| formula | system | functional | remark | shortest bond from adsorbate C to surface Ti [Å] | shortest bond from adsorbate O to surface Ti [Å] | largest change in C-O bond length on adsorption [Å] | largest change in C-C bond length on adsorption [Å] | largest change in O-H bond length on adsorption [Å] |
|---|---|---|---|---|---|---|---|---|
| hexafluoroacetylacetone (enol) adsorbed on bare TiN(100) | adsorbed without dissociation, 0.86/nm² | r2SCAN+rVV10 | at best metastable, as a reacted form is lower in r2SCAN+rVV10 | 2.33 | 2.01 | 0.163 | 0.101 | -0.033 |